DFT results

According to r2SCAN, Hf3TiMo4N4 (space group I4mm) has a computed bandgap energy of 0.00 eV.

According to r2SCAN+D3(BJ), a neutral Br vacancy (5-fold site) in KSnFBr2 (space group P21/m) (30-atom cell, from the pure elements) has an E_form of 3.23 eV.

At the PBEsol level, monoclinic CdZn3Pt4La3 (space group Cm) shows an E_f of -0.81 eV atom⁻¹.

At the rev-vdW-DF2 level, trigonal PtSn2Se6 (space group P-31m) shows a conduction-band effective mass of 0.41 m₀.

At the r2SCAN level, a neutral H interstitial in W3CrCN3 (space group P3m1) (32-atom cell, from the pure elements) shows an E_form of 1.07 eV.

According to WC, the (100) surface of RhGeO4 (space group Cmmm) (12.6 Å film) has a mean density of states in a window of roughly ±0.2 eV centred on EF of 0.532 states/eV per atom.

According to r2SCAN+SOC, a neutral niobium-site vacancy (V_Nb) (site 3 of 3) in tetragonal Nb5Ta2 (space group I4/mmm) (supercell of 35 atoms, under niobium-rich conditions) has an E_form of 2.92 eV.

According to r2SCAN, a neutral interstitial hydrogen atom (H_i) in hexagonal Ir3Sc5 (space group P63/mcm) (supercell of 32 atoms, under iridium-rich conditions) has an E_form of -0.77 eV.

At the r2SCAN level, MnRe3Au4Ga8 (space group Fmm2) (remark: doubtful: it includes the strain energy of another functional's geometry) shows an E_f of -0.01 eV atom⁻¹.

At the r2SCAN+SOC level, an orthorhombic Li2CsSb(100) slab (space group Pmmn) (4.8 Å thick film) (remark: doubtful: it includes the strain energy of another functional's geometry) shows a surface formation energy of 0.36 J/m^2.

At the HSE06 level, the (100) surface of Ge5Si3C2 (space group Imm2) (7.2 Å film) shows a computed bandgap energy of 0.00 eV.

At the TM level, a neutral Y interstitial in Y8CN3 (space group R-3m) (48-atom cell, from the pure elements) (remark: doubtful: it includes the strain energy of another functional's geometry) shows an E_form of 3.99 eV.